DFT results

Crystal, Space group, System, Method, Remark, Result
Nb14WZn, "P4/mmm, no. 123", -, DFT-r2SCAN, -, lattice constant a 6.558 Å; lattice constant c 6.573 Å
IrCo5Ni, "I4mm, no. 107", -, DFT-PBEsol, -, density of states within about 0.2 eV of the Fermi level 1.262 states/eV per atom; spin polarisation near the Fermi level -42.90 %; largest spin moment on one atom 1.728 μB
CaCu4Zn2 (1 0 1), "I4/mmm, no. 139", d_slab = 7.8 Å, DFT-r2SCAN, -, density of states within about 0.2 eV of the Fermi level 0.406 states/eV per atom
Ru2NiAl3, "P4/mmm, no. 123", -, DFT-r2SCAN, -, density of states within about 0.2 eV of the Fermi level 0.530 states/eV per atom
Li3AgLu4Te8, "P-3m1, no. 164", -, PET-MAD-S 1.6 (machine-learned potential), -, bulk modulus 40 GPa
InSb5Se4Te5, Cm, "sheet, 1 layer", HSE06+D3, doubtful, ionization potential 5.26 eV
CaZnIn4 (1 1 0), "Cmcm, no. 63", d_slab = 4.3 Å, DFT-r2SCAN, -, surface energy 0.61 J/m²
Sc8RuCu2, "P-1, no. 2", "neutral Sc(i) defect, 33-site supercell, all Δμ = 0 relative to the elemental phases", DFT-PBEsol, -, formation energy 2.59 eV
CuBiO3, P21/c, "(001) surface, 8.4 Å film", DFT-PBEsol, -, electron affinity 4.95 eV
TiSe3 (titanium triselenide), "P21/m, no. 11", "P(Se) defect (site 3 of 3), 1 out of 24", MACE-MPA-0+D3(BJ) (machine-learned potential), -, substitution energy 0.98 eV
CoNi3Cu2, -, "(0001) film, about 12 Å thick, with Pd for the outermost Ni", DFT-PBEsol, -, density of states within about 0.2 eV of the Fermi level 0.969 states/eV per atom; spin polarisation near the Fermi level -63.38 %; largest spin moment on one atom 1.760 μB
La2YIn3S6, "C2/m, no. 12", -, SOGGA, doubtful: it includes the strain energy of another functional's geometry, formation energy -1.34 eV per atom
Ba2Pt2Al (10-10), "R-3m, no. 166", d_slab = 3.8 Å, DFT-r2SCAN, doubtful: it includes the strain energy of another functional's geometry, surface energy 0.54 J/m²
TiNi5Cu2, "I4/mmm, no. 139", "neutral Vac(Cu) defect, 32-site supercell, all Δμ = 0 relative to the elemental phases", DFT-r2SCAN, -, formation energy 1.53 eV
Ruddlesden-Popper Sr2TiO4, I4/mmm, "(100) surface, 3.9 Å film", DFT-HSE06, -, calculated smallest direct gap 4.119 eV
MgMnCr4Se8, I-4m2, "Co substituting for Cr, 1 in 8", evGW@r2SCAN, -, calculated widest gap near the Fermi level 1.782 eV; calculated gap between filled and empty levels 1.782 eV